First-principles data

- the gas-phase dissociative electron attachment e⁻ + AlMe2(NiPr2) → AlMe2⁻ + NiPr2: B2GP-PLYP-D3(BJ)//ωB97X-D3(BJ) (remark: not checked against measurements) thermodynamic energy threshold E_thr at 0 K 3.19 eV
- gas-phase dissociative ionization e⁻ + Ru(chd)(CO) → Ru(CO)⁺ + chd + 2 e⁻, chd: 1,3-cyclohexadiene: PBE0-D3(BJ)//ωB97X-D3(BJ) (remark: not checked against measurements) thermodynamic energy threshold E_thr at 0 K 10.18 eV
- gas-phase electron-impact dissociative ionization IrH + e⁻ → Ir⁺ + H + 2e⁻: CCSD(T)//ωB97X-D3(BJ) (remark: not checked against measurements; includes a large, rough spin-orbit shift; a ground state's spin is unsure) thermodynamic energy threshold E_thr at 0 K 11.73 eV
- the gas-phase dissociative ionization e⁻ + SnCl4 → SnCl3 + Cl⁺ + 2 e⁻: B2GP-PLYP-D3(BJ)//ωB97X-D3(BJ) (remark: not checked against measurements) thermodynamic energy threshold E_thr at 0 K 16.37 eV
- the gas-phase dissociative ionization e⁻ + YCl2 → YCl⁺ + Cl + 2 e⁻: CCSD(T)//ωB97X-D3(BJ) (remark: not checked against measurements) thermodynamic energy threshold E_thr at 0 K 11.46 eV
- reaction SiF3(SH)(g) + e⁻ → SiF2(SH)⁺(g) + F⁻(g) + e⁻: B2GP-PLYP-D3(BJ)//ωB97X-D3(BJ) (remark: not checked against measurements) thermodynamic energy threshold E_thr at 0 K 11.32 eV
- the gas-phase ion-pair formation e⁻ + TiCl4(NMe3) → TiCl4⁻ + NMe3⁺ + e⁻: ωB97M-V//ωB97X-D3(BJ) (remark: not checked against measurements) thermodynamic energy threshold E_thr at 0 K 5.34 eV
- reaction ClF3(g) + e⁻ → ClF2⁺(g) + F(g) + 2e⁻: ωB97M-V//ωB97X-D3(BJ) (remark: not checked against measurements) thermodynamic energy threshold E_thr at 0 K 12.70 eV
- gas-phase dissociative ionization e⁻ + SnMe2(OMe)2 → SnMe2(OMe)⁺ + OCH3 + 2 e⁻: B2GP-PLYP-D3(BJ)//ωB97X-D3(BJ) (remark: not checked against measurements) thermodynamic energy threshold E_thr at 0 K 9.95 eV
- gas-phase dissociative electron attachment e⁻ + AlMe2(OiPr) → AlMe2 + OiPr⁻: PBE0-D3(BJ)//ωB97X-D3(BJ) (remark: not checked against measurements) thermodynamic energy threshold E_thr at 0 K 3.17 eV
- gas-phase dissociative ionization e⁻ + MoCpH2 → MoCpH⁺ + H + 2 e⁻: r2SCAN-D4//ωB97X-D3(BJ) (remark: not checked against measurements) thermodynamic energy threshold E_thr at 0 K 9.08 eV
- gas-phase dissociative ionization e⁻ + Ti(OiPr)3 → Ti(OiPr)2⁺ + OiPr + 2 e⁻: r2SCAN-D4//ωB97X-D3(BJ) (remark: not checked against measurements) thermodynamic energy threshold E_thr at 0 K 10.72 eV
- gas-phase ion-pair formation e⁻ + GeCl3(NMe2) → GeCl2(NMe2)⁺ + Cl⁻ + e⁻: PBE0-D3(BJ)//ωB97X-D3(BJ) (remark: not checked against measurements) thermodynamic energy threshold E_thr at 0 K 7.58 eV
- the gas-phase dissociative ionization e⁻ + ICN → CN + I⁺ + 2 e⁻, parent molecule: cyanogen iodide: PBE0-D3(BJ)//ωB97X-D3(BJ) thermodynamic energy threshold E_thr at 0 K 13.85 eV
- the gas-phase dissociative ionization e⁻ + Ir(SiH3)(CO) → Ir(CO) + SiH3⁺ + 2 e⁻: PBE0-D3(BJ)//ωB97X-D3(BJ) (remark: not checked against measurements; includes a large, rough spin-orbit shift) thermodynamic energy threshold E_thr at 0 K 11.04 eV
- the gas-phase ion-pair formation e⁻ + OsOF → OsF⁺ + O⁻ + e⁻: ωB97M-V//ωB97X-D3(BJ) (remark: not checked against measurements) thermodynamic energy threshold E_thr at 0 K 13.34 eV
- dissociative attachment of a free electron to WO2(NH2)2 (gas phase, products WO(NH2)2⁻ and O): r2SCAN-D4//ωB97X-D3(BJ) (remark: not checked against measurements) thermodynamic energy threshold E_thr at 0 K 7.03 eV
- gas-phase dissociative ionization e⁻ + SnMe(vinyl) → SnMe⁺ + C2H3 + 2 e⁻: r2SCAN-D4//ωB97X-D3(BJ) (remark: not checked against measurements) thermodynamic energy threshold E_thr at 0 K 9.44 eV
- the gas-phase dissociative electron attachment e⁻ + TaCl2(NH2) → TaCl(NH2)⁻ + Cl: ωB97M-V//ωB97X-D3(BJ) (remark: not checked against measurements; a ground state's spin is unsure; spin-contaminated) thermodynamic energy threshold E_thr at 0 K 4.02 eV
- gas-phase dissociative electron attachment e⁻ + Ru(MeCp) → Ru⁻ + MeCp: PBE0-D3(BJ)//ωB97X-D3(BJ) (remark: not checked against measurements; an atom's spin-orbit lowering may be too small) thermodynamic energy threshold E_thr at 0 K 2.25 eV
- the gas-phase dissociative ionization e⁻ + AlH(AsH3) → AlH + AsH3⁺ + 2 e⁻: PBE0-D3(BJ)//ωB97X-D3(BJ) (remark: not checked against measurements; the neutral has a lower form) thermodynamic energy threshold E_thr at 0 K 9.98 eV
- electron-impact cracking of TaCl4(O2CH) gas to TaCl4⁺ + O2CH + 2e⁻: r2SCAN-D4//ωB97X-D3(BJ) (remark: not checked against measurements) thermodynamic energy threshold E_thr at 0 K 11.11 eV
- electron-impact ion-pair formation from gas-phase AlCl2(OH2) producing AlCl2⁻ and H2O⁺: r2SCAN-D4//ωB97X-D3(BJ) (remark: not checked against measurements) thermodynamic energy threshold E_thr at 0 K 11.12 eV
- electron-impact cracking of RhBr(CO) gas to RhBr⁺ + CO + 2e⁻: r2SCAN-D4//ωB97X-D3(BJ) (remark: not checked against measurements) thermodynamic energy threshold E_thr at 0 K 10.83 eV